* In2GaSb3 (Cc): PET-OMat-S+D3(BJ) (machine-learned potential) volume 33 Å³ per atom